Crystal & Symmetry & Case & Functional & Remark & IP [eV] \\
\hline
Hf4ZrS5Se5 & Cm & sheet, 2 layers & HSE06+D3 & doubtful & 6.3 \\
(11$\bar{2}$0)-oriented In$_{4}$P$_{3}$As surface & No. 156 & thickness t = 6.3 Å & HISS & - & 6.0 \\
Mg2Sn2GeO8 & C2/m & (100) surface, 15.0 Å film & DFT-PBEsol & - & 6.5 \\
(100)-oriented SrCaTe$_{4}$ surface & No. 125 & thickness t = 3.4 Å & DFT-PBEsol & - & 4.7 \\
InGaAl2P4 & I-42m & (100) surface, 8.4 Å film & HSE12 & - & 5.9 \\
SrHSBr & P63mc & (11-20) surface, 11.7 Å film & HSE12s & - & 6.6 \\
(100)-oriented Ga$_{5}$NP$_{4}$ surface & No. 44 & thickness t = 7.4 Å & DFT (LDA) & - & 5.5 \\
(10$\bar{1}$0)-oriented Pb$_{5}$SnS$_{4}$Se$_{2}$ surface & No. 164 & thickness t = 7.3 Å & MS2 & - & 5.1 \\
(010)-oriented Ga$_{2}$AlAsSe$_{3}$ surface & No. 8 & thickness t = 7.7 Å & r²SCAN+D3(BJ)-ATM & doubtful: the cells may differ in a second way, such as a distortion that only some of them made, so their differences needn't come from the stated change & 6.2 \\
(11$\bar{2}$0)-oriented CsLuTe$_{2}$ surface & No. 166 & thickness t = 6.6 Å & DFT (r2SCAN) & - & 4.0 \\
(010)-oriented InGaAs$_{2}$ surface & No. 26 & thickness t = 14.4 Å & hybrid DFT (HSE06) & - & 5.1 \\
(100)-oriented Ca$_{2}$PtO$_{4}$ surface & No. 55 & thickness t = 14.3 Å & hybrid DFT (HSE06) & - & 5.2 \\
GaAlSb2 & Pmn21 & (100) surface, 4.3 Å film & rev-vdW-DF2 & - & 5.4 \\
BeGeN$_{2}$ & - & (110)-cut slab, film thickness ~7 Å, plane indexed on the ordered lattice, Mg replacing the outermost Be atoms & mTASK & - & 4.1 \\
(010)-oriented SrO$_{2}$ surface & No. 15 & thickness t = 3.8 Å & r²SCAN+rVV10 & - & 4.7 \\
(100)-oriented Ca$_{3}$N$_{2}$ surface & No. 12 & thickness t = 19.4 Å & HSE12s & - & 2.8 \\
cubic Cs2NaAlF6 & Fm-3m & (110) surface, 12.1 Å film & hybrid DFT (HSE06) & - & 8.4 \\
(11$\bar{2}$0)-oriented InAlO$_{3}$ surface & No. 161 & thickness t = 7.7 Å & HISS & - & 8.1 \\
SbSeCl & - & I substituting for Cl in a sheet, 1 in 12 & rVV10 & doubtful & 5.9 \\
(11$\bar{2}$0)-oriented TlPtAsO$_{6}$ surface & No. 149 & thickness t = 7.6 Å & DFT (r2SCAN) & - & 7.1 \\
SnGe2Se2Te & Cmc21 & (110) surface, 11.4 Å film & HSEsol & - & 4.8 \\
(010)-oriented Mg$_{2}$ZnTe$_{3}$ surface & No. 9 & thickness t = 6.7 Å & rev-vdW-DF2 & - & 5.8 \\
(100)-oriented WTiO$_{4}$ surface & No. 18 & thickness t = 9.3 Å & DFT-PBEsol & - & 5.2 \\
CdI$_{2}$ & No. 164 & two-dimensional crystal, 2 layers thick & DFT (LDA) & - & 6.5 \\
NiO2 & - & S substituting for O in a sheet, 1 in 24 & DFT-PBEsol & doubtful & 7.6 \\
(101)-oriented alpha-WO$_{3}$ surface & No. 130 & thickness t = 6.6 Å & DFT-PBEsol & - & 8.4 \\
(010)-oriented anticotunnite Li$_{2}$O surface & - & thickness t = 6.2 Å & DFT (r2SCAN) & - & 4.0 \\
ThP2S6 & P42/m & (101) surface, 11.3 Å film & HISS & - & 7.4 \\
CuTeSeCl & No. 14 & two-dimensional crystal, 1-layer & DFT (LDA) & - & 5.3 \\
(110)-oriented CuAsO$_{4}$ surface & No. 109 & thickness t = 9.0 Å & DFT (r2SCAN) & - & 7.8 \\
InGaAl₃P₅ & #160 & (112̄0)-oriented surface, 3.9 Å thick layer & DFT-PBEsol & - & 5.8 \\
(010)-oriented BaPbHgO$_{2}$Br$_{2}$ surface & No. 8 & thickness t = 8.2 Å & HISS+SOC & - & 6.2 \\